PBEsol+DMFT gives tetragonal HfWTi2O8 (P-4m2) a largest persistent d-electron local moment in the paramagnet of 0.025 μ_B and a maximum instantaneous local moment of a d shell of 1.184 μ_B.